Calculated properties

lutetium yttrium oxide (LuY7O12) (I2_12_12_1, no. 24), T = 600 K by r²SCAN → ω at 50% κ_ph accumulation 53 cm^-1, ω at 90% κ_ph accumulation 115 cm^-1
BPrS3 (Pna2_1, no. 33), T = 300 K by r²SCAN → ω at 50% κ_ph accumulation 41 cm^-1, ω at 90% κ_ph accumulation 99 cm^-1
CaMg5S6 (C2/m), at 600 K by r²SCAN → ω at 50% κ_ph accumulation 92 cm^-1, ω at 90% κ_ph accumulation 232 cm^-1
zinc nickel oxide (ZnNi4O5) (Immm, no. 71), T = 300 K by r2SCAN+U → ω at 50% κ_ph accumulation 65 cm^-1, ω at 90% κ_ph accumulation 217 cm^-1
calcium gallium arsenide (CaGa2As2) (R-3m, no. 166), T = 300 K by r²SCAN → ω at 50% κ_ph accumulation 66 cm^-1, ω at 90% κ_ph accumulation 142 cm^-1
spodiosite-type AsCa2ClO4, T = 300 K by r²SCAN → ω at 50% κ_ph accumulation 73 cm^-1, ω at 90% κ_ph accumulation 251 cm^-1
AsHgInSe (R3m, no. 160), T = 300 K by r2SCAN+rVV10 → ω at 50% κ_ph accumulation 43 cm^-1, ω at 90% κ_ph accumulation 91 cm^-1
cobalt manganese oxide (CoMn2O6) (C2/m, no. 12), T = 600 K by r2SCAN+U+rVV10 → ω at 50% κ_ph accumulation 151 cm^-1, ω at 90% κ_ph accumulation 312 cm^-1